DFT results

Q: What does HSE give for the magnesium-magnesium pair (Mg(Al)–Mg(Al)) in theta-aluminium oxide (charge 0, spin 1, on the Al site with 6 O at a mean 1.93 Å and the Al site with 6 O at a mean 1.93 Å, about Ci symmetry, nucleus: O with 2 Al at 1.71 to 1.73 Å and 1 Mg at 1.96 Å, 2.85 Å from the atom with the most spin, mean of 2 alike)?
A: The net p spin on the atom (in its PAW sphere) is 0.024 electrons.